Simulation summary

Q: What does r2SCAN give for Ti5TaRu4 (P4/mmm) (remark: metallic, and in good metals electrons carry most of the heat)?
A: The K/G is 2.01, the longitudinal wave speed cL is 6.17 km s⁻¹, the shear wave velocity is 3.38 km s⁻¹, the average sound speed v_avg is 3.76 km s⁻¹, the θ_Debye is 454 K and the theoretical minimum κL is 1.2 W m-1 K-1.

Task: estimate the r2SCAN+rVV10 result for Ag2TeSe2S (Cc).
Answer: K/G 1.84, longitudinal wave speed cL 2.34 km s⁻¹, shear wave velocity 1.31 km s⁻¹, average sound speed v_avg 1.46 km s⁻¹, θ_Debye 151 K and theoretical minimum κL 0.33 W m-1 K-1

Task: estimate the r2SCAN result for YAgAu2 (Pmmn) (remark: metallic, and in good metals electrons carry most of the heat).
Answer: K/G 5.28, longitudinal wave speed cL 3.22 km s⁻¹, shear wave velocity 1.25 km s⁻¹, average sound speed v_avg 1.42 km s⁻¹, θ_Debye 156 K and theoretical minimum κL 0.43 W m-1 K-1

Task: estimate the r2SCAN+rVV10 result for C14H9Cu2N5S2 (P-1).
Answer: K/G 2.62, longitudinal wave speed cL 4.26 km s⁻¹, shear wave velocity 2.14 km s⁻¹, average sound speed v_avg 2.40 km s⁻¹, θ_Debye 325 K and theoretical minimum κL 0.98 W m-1 K-1

Q: What does r2SCAN give for Hf3Ti3CoTe2 (P-62m) (remark: metallic, and in good metals electrons carry most of the heat)?
A: The K/G is 1.86, the longitudinal wave speed cL is 4.79 km s⁻¹, the shear wave velocity is 2.68 km s⁻¹, the average sound speed v_avg is 2.98 km s⁻¹, the θ_Debye is 335 K and the theoretical minimum κL is 0.80 W m-1 K-1.

Task: estimate the r2SCAN result for MgCu4P2 (R-3m) (remark: metallic, and in good metals electrons carry most of the heat).
Answer: K/G 5.77, longitudinal wave speed cL 4.71 km s⁻¹, shear wave velocity 1.77 km s⁻¹, average sound speed v_avg 2.01 km s⁻¹, θ_Debye 250 K and theoretical minimum κL 0.80 W m-1 K-1

Task: estimate the r2SCAN result for La2TiVS6 (P21/c).
Answer: K/G 2.01, longitudinal wave speed cL 5.56 km s⁻¹, shear wave velocity 3.04 km s⁻¹, average sound speed v_avg 3.39 km s⁻¹, θ_Debye 365 K and theoretical minimum κL 0.85 W m-1 K-1

Q: What does r2SCAN give for Sr2Ge (Fm-3m)?
A: The K/G is 1.55, the longitudinal wave speed cL is 3.90 km s⁻¹, the shear wave velocity is 2.30 km s⁻¹, the average sound speed v_avg is 2.54 km s⁻¹, the θ_Debye is 227 K and the theoretical minimum κL is 0.42 W m-1 K-1.

Task: estimate the r2SCAN result for CeTi2O6 (C2/c).
Answer: K/G 2.47, longitudinal wave speed cL 6.62 km s⁻¹, shear wave velocity 3.39 km s⁻¹, average sound speed v_avg 3.80 km s⁻¹, θ_Debye 497 K and theoretical minimum κL 1.4 W m-1 K-1

Q: What does r2SCAN give for NaCd2Zn2As3 (R-3m)?
A: The K/G is 1.79, the longitudinal wave speed cL is 3.80 km s⁻¹, the shear wave velocity is 2.15 km s⁻¹, the average sound speed v_avg is 2.39 km s⁻¹, the θ_Debye is 251 K and the theoretical minimum κL is 0.56 W m-1 K-1.

Q: What does r2SCAN+rVV10 give for CuAsTe2 (Pnma)?
A: The K/G is 2.15, the longitudinal wave speed cL is 3.21 km s⁻¹, the shear wave velocity is 1.72 km s⁻¹, the average sound speed v_avg is 1.92 km s⁻¹, the θ_Debye is 192 K and the theoretical minimum κL is 0.42 W m-1 K-1.

Q: What does r2SCAN give for YHf2P3 (P-3m1) (remark: metallic, and in good metals electrons carry most of the heat)?
A: The K/G is 1.61, the longitudinal wave speed cL is 5.52 km s⁻¹, the shear wave velocity is 3.22 km s⁻¹, the average sound speed v_avg is 3.57 km s⁻¹, the θ_Debye is 397 K and the theoretical minimum κL is 0.93 W m-1 K-1.